[HISS] two-Si-backed N dangling-bond trap near Si3N4 on polar-face Al0.25Ga0.75N, 4.8 Å into the amorphous Si3N4 from interface 2, the N face, (000-1), of Al0.25Ga0.75N against Si3N4, total charge +1, reaction: N-H + H on an anion → bare N + H2 (remark: one path at one site in one model; the path dips below its start; not checked against measurements): E(initial) − E(neutral DB) − E(H2, gas) − E(hole at Al0.25Ga0.75N VBM) = -5.46 eV